complex of one oxygen vacancy and 2 fluorine atoms near the interface of Al2O3 on Al0.25Ga0.75N(0001), a-Al2O3/Al0.25Ga0.75N(0001) Ga-face, interface 1, 0.8 Å into the a-Al2O3 / HSE06 (remark: one site in one model; shallow levels aren't counted) / stable charge across the gap of Al0.25Ga0.75N 0.00 e
substitutional Mg on the Ga site near the interface of Si3N4 on the polar faces of Al0.25Ga0.75N, depth 3.1 Å in Al0.25Ga0.75N from interface 1 between metal-polar (0001) Al0.25Ga0.75N and Si3N4 / r2SCAN (remark: one site in one model; shallow levels aren't counted) / stable charge across the gap of Al0.25Ga0.75N -1 e